{"compound": "gas-phase reaction Cu(hfac)(cod) → Cu(hfac) + cod", "system": "cod: 1,5-cyclooctadiene, hfac: hexafluoroacetylacetonate", "method": "optB88-vdW//PBE0-D3(BJ)", "remark": "not checked against measurements", "heat of reaction, ΔH, at 298 K [kJ/mol]": 193.7}
{"compound": "gas-phase reaction SiHCl3 → SiCl2 + HCl", "method": "CCSD(T)//PBE0-D3(BJ)", "ΔrH(298 K) [kJ/mol]": 228.9}
{"compound": "the gas-phase reaction HfCl3(OEt) → HfHCl3 + MeCHO", "method": "PBE0-D3(BJ)", "remark": "not checked against measurements", "ΔrH(298 K) [kJ/mol]": 270.6, "entropy of reaction, ΔS_rxn (T = 298 K, P = 1 bar) [J/(mol K)]": 161}
{"compound": "gas-phase reaction Mo(NtBu)2Et2 → Mo(NtBu)2HEt + C2H4", "method": "ωB97M-V//PBE0-D3(BJ)", "remark": "not checked against measurements", "ΔrH(298 K) [kJ/mol]": 105.6, "Gibbs free energy change of the reaction at 298 K and 1 bar [kJ/mol]": 60, "Gibbs free energy change of the reaction at 500 K and 1 bar [kJ/mol]": 28, "Gibbs free energy change of the reaction at 700 K and 1 bar [kJ/mol]": -4}